Calculated properties

With HSE06+SOC, we obtain for MgS/ZnS0.6875Te0.3125 on ZnS0.6875Te0.3125(001) (remark: the hole barrier from the first layer into the second missed its lab check) a conduction band offset E_c(ZnS0.6875Te0.3125) − E_c(MgS) of -0.356 eV.
With HSE06+SOC, we obtain for an In0.1875Ga0.8125N/In0.25Al0.75N heterostructure grown on GaN(10−10) (remark: the electron barrier from the first layer into the second missed its lab check) a conduction band offset E_c(In0.25Al0.75N) − E_c(In0.1875Ga0.8125N) of 0.443 eV.
With HSE06+SOC, we obtain for an In0.5Al0.5P/In0.1875Ga0.8125As0.875P0.125 heterostructure grown on In0.1875Al0.8125As(001) a conduction band offset E_c(In0.1875Ga0.8125As0.875P0.125) − E_c(In0.5Al0.5P) of -0.414 eV.
Calculations on an AlAs/AlP0.75Sb0.25 heterostructure grown on GaAs(001) with HSE06+SOC (remark: the electron barrier from the first layer into the second and hole barrier from the first layer into the second missed their lab checks) yield a conduction band offset E_c(AlP0.75Sb0.25) − E_c(AlAs) of -0.192 eV.